optB86b-vdW predicts that AlGe (space group Cm) has a formation enthalpy of 0.05 eV atom⁻¹.
OFR2 gives Co₄RhHf (space group F4̄3m) (remark: doubtful: it includes the strain energy of another functional's geometry) a formation enthalpy of -0.28 eV atom⁻¹.
HSE06 hybrid DFT gives Ga3Al4P7 (space group I-4m2) a formation enthalpy of -0.64 eV atom⁻¹.
BEEF-vdW gives RhPt5 (space group C2/m) a formation enthalpy of 0.00 eV atom⁻¹.
DFT (PBEsol) gives GaIn₃NAs₃ (space group Amm2) a formation enthalpy of 0.04 eV atom⁻¹.
DFT (PBEsol) predicts that L12 AlTi₃ has a formation enthalpy of -0.27 eV atom⁻¹. Measurements on AlTi3 (P63/mmc) find a formation enthalpy of -101.2 kJ/mol (from fcc Al and alpha-Ti).
DFT-LDA predicts that Bi₃AgS₆ (space group P1̄) has a formation enthalpy of -0.25 eV atom⁻¹.
DFT (PBEsol) predicts that Zn₂SrP₄ (space group I4/mmm) has a formation enthalpy of -0.28 eV atom⁻¹.
HSE06 hybrid DFT predicts that NaCaAs (space group F-43m) (remark: doubtful: it includes the strain energy of another functional's geometry) has a formation enthalpy of -0.96 eV atom⁻¹.
r2SCAN+SOC gives SnPbNa₂Cl₆ (space group R3) a formation enthalpy of -1.55 eV atom⁻¹.
BLYP predicts that TiLaO (space group P4/nmm) (remark: doubtful) has a formation enthalpy of -1.88 eV atom⁻¹.
DFT-LDA predicts that PtMo₃Nb₄ (space group Pmmm) (remark: doubtful: it includes the strain energy of another functional's geometry) has a formation enthalpy of -0.20 eV atom⁻¹.